DFT results

* SnO, free-standing 2D crystal: DFT-PBE electron affinity (EA) 2.39 eV